First-principles data

[ωB97M-V//PBE0-D3(BJ)] gas-phase reaction GaCl2(NEt2) → GaCl(NEt2) + Cl (remark: not checked against measurements): DH_298 (bond dissociation enthalpy) = 423.2 kJ mol⁻¹, Gibbs free energy change of the reaction at 298 K and 1 bar = 380 kJ mol⁻¹, Gibbs free energy change of the reaction at 500 K and 1 bar = 350 kJ mol⁻¹, Gibbs free energy change of the reaction at 700 K and 1 bar = 320 kJ mol⁻¹
[LAK on r²SCAN geometries] amorphous Ga2O3 (a-Ga2O3), Ga atom (neighbours O at 1.83, 1.85, 1.92 and 1.97 Å; nearest metal Ga at 2.85 Å; 4.82 Å from the defect) at an O vacancy holding one H (charge 0; as H on metal; the missing O was bonded to 3 Ga; nearest metals Ga at 1.9 Å, Ga at 2.0 Å, Ga at 2.4 Å, Ga at 3.4 Å and Ga at 3.6 Å) (remark: a learned potential made the glass; it may ionize in a larger cell; this form is never the stable one in HSE06): spin-up minus spin-down s-electron count in the atomic PAW sphere = 0.018 electrons, spin-up minus spin-down p occupancy of the atom's PAW sphere = 0.006 electrons, d-projected spin population within the atomic PAW sphere = 0.001 electrons
[HSE06-D3(BJ)//r²SCAN+rVV10] α-cristobalite SiO2(101) with 4.9 single silanols per nm², etch step (*CH2)(*O)2SiF + HF(g) + HF(g) → (*CH2)(*O)SiF2 + *OH + HF(g) (HF breaking the Si-O back bond, with a second HF as the proton's relay; CH2 in place of one of the site's O neighbours), 1.63 nm² cell (remark: not checked against measurements): energy of co-adsorption of both molecules prior to reaction (exothermic negative) = -1.27 eV, reaction energy from separated reactants to separated products = 0.23 eV, reaction energy from separated reactants to separated products at the most favorable site found = -0.30 eV, E(adsorbed products) − E(separated reactants) = -0.28 eV
[rev-vdW-DF2] Ru(CO)3 on O-precovered Ru(0001) (12.6 O/nm²), 1.59 nm² surface supercell (remark: this method missed its lab check on clean surfaces; the clean surface's cell may differ in width; it binds differently on the clean surface): change in E_ads with respect to the pristine surface (positive = less strongly bound) = 1.79 eV
[rev-vdW-DF2//r²SCAN+rVV10] non-crystalline AlOF, reaction Al(C2H5)* + F* + C2H6(g) → Al(C2H5)2* + HF(g) at a top Al atom (originally bonded to 4 F and 2 O), with surface reconstruction, 1.39 nm² surface cell (remark: not checked against measurements; a state may be metastable; one site of one small amorphous model): reaction energy of the ligand uptake step = 2.93 eV
[B3LYP-D4/C-PCM] intermediate in the aqueous oxidation of the Si-Si bond of Si(OH)2F-SiH3 (a cluster model of silicon) by peracetic acid, 3 further explicit waters, etchant at 1 mol/L, multistep oxidation; at this point: adduct: interatomic distance r(Si-Si) for the bond to the departing group = 2.366 Å
[HSE06 ΔSCF on r²SCAN+rVV10 geometries] amorphous InGaZnO4 with 6.9 OH groups/nm², Zr atom (in C6H17N2OZr; bonded to 2 N and O, and to 2 O of the surface) of the adsorbed product of the step O-Zr(NEtMe)3* + H2O → O-Zr(NEtMe)2(OH)* + HNEtMe (earlier: Zr(NEtMe)4 binds at O-H and loses NEtMe as HNEtMe), coverage 0.86 × 10¹⁴ cm⁻² (remark: not checked against measurements; one small patch, and a learned potential made the glass; the surface is metastable, as it has a lower form; the product may have lower forms; less sure for a transition metal in a compound): core-level Zr 3d5/2 binding-energy shift (relative to Zr bonded to 4 N in gaseous Zr(NEtMe)4) = 0.68 eV
[scalar-relativistic r²SCAN] pair of neutral F and S atoms in vacuum, most stable electronic state found, E = 0 for the dissociated atoms (remark: not checked against measurements): interatomic potential at 1.4 Å = -2.830 eV
[r²SCAN+rVV10] barium-doped Hf0.5Zr0.5O2, monoclinic P21/c polymorph, 3.12% cation-site substitution, 1.56% of O sites vacant as compensation, Zr16Hf15BaO63 SQS supercell, one configuration, matched to the polar phase's (111) plane at +3% biaxial strain, own lowest-energy orientation (remark: not checked against measurements): pseudocubic short-axis length = 4.993 Å, bpc (apc ≤ bpc ≤ cpc) = 5.167 Å, largest of the three pseudocubic cell lengths = 5.352 Å
[r²SCAN + harmonic transition-state theory] W (Im-3m), B migration by the interstitial mechanism, under 1 bar each of B2H6 and H2, as if the solution stayed dilute and no compound formed (remark: this method missed its lab check on diffusivities): base-10 logarithm of the permeability in atoms per meter per second at 100 °C = -24.8, base-10 logarithm of the permeability in atoms per meter per second at 400 °C = -1.4, base-10 logarithm of the permeability in atoms per meter per second at 800 °C = 9.5
[scalar-relativistic ωB97M-V] single gas-phase pair of neutral Cd atoms, most stable electronic state found, E = 0 for the dissociated atoms (remark: not checked against measurements): interatomic potential at 1.4 Å = 51.01 eV, interatomic potential at 1.5 Å = 33.93 eV, interatomic potential at 1.6 Å = 22.61 eV, interatomic potential at 1.8 Å = 10.24 eV, interatomic potential at 2 Å = 4.761 eV, interatomic potential at 2.2 Å = 2.256 eV
[ωB97X-D3(BJ)] gaseous FNO⁺, doublet, in loosely held pieces, cation of: nitrosyl fluoride: harmonic wavenumber of normal mode 1 of 3 in order of increasing frequency = 110 cm^-1, harmonic wavenumber of normal mode 2 of 3 in order of increasing frequency = 155 cm^-1, harmonic wavenumber of normal mode 3 of 3 in order of increasing frequency = 2515 cm^-1